Se3 W1 (#221) | DFT (LDA) (remark: doubtful: it includes the strain energy of another functional's geometry) | energy relative to the P4/ncc structure: 295.6 meV/atom
WS3 (P6/mmm) | DFT-PBE (remark: doubtful: it includes the strain energy of another functional's geometry) | energy relative to the P4/ncc structure: 241.7 meV/atom